First-principles data

revPBE predicts that ordered Sc₀.₅In₀.₅N (P4/mmm, #123) (remark: doubtful) has a directionally averaged hole effective mass (harmonic mean) of 0.514 m_e. DFT-r2SCAN predicts that TiSn₃O₈ (P3m1, #156) (remark: doubtful) has a directionally averaged hole effective mass (harmonic mean) of 4.212 m_e. DFT-PBEsol predicts that ScGaYAlN4 (Pm) (remark: doubtful) has a directionally averaged hole effective mass (harmonic mean) of 1.237 m_e. DFT-PBE predicts that ordered Ba₀.₅Sr₀.₅ZrO₃ (Pmn2₁, #31) (remark: doubtful) has a directionally averaged hole effective mass (harmonic mean) of 3.760 m_e.